We ran r2SCAN ΔSCF on Hf_In in indium monophosphide (InP) (charge +1, atom: P with 1 Hf at 2.50 Å and 3 In at 2.60 to 2.61 Å, 2.5 Å from the defect) (remark: such values missed their lab check, which had only other elements; one k-point can split like atoms by about 0.3 eV) and found that its P 2p core-level binding energy shift from the defect-free crystal is 0.23 eV, its initial-state contribution to the P 2p core-level shift relative to the perfect crystal is 0.12 eV and its final-state term of the P 2p CLS (referenced to the defect-free bulk) is 0.11 eV. When P on Ge's site next to Sb on Ge's site in diamond-cubic Ge (Fd-3m) (at the measured lattice, charge 0, atom: P with 3 Ge at 2.34 to 2.35 Å, part of the defect) is calculated with PBEsol ΔSCF on r2SCAN geometries (remark: such values missed their lab check, which had only other elements; one k-point can split like atoms by about 0.3 eV; less sure, as charge may have moved towards the hole), the P 2p XPS chemical shift vs. P on the Ge site (q = +1) is -1.26 eV.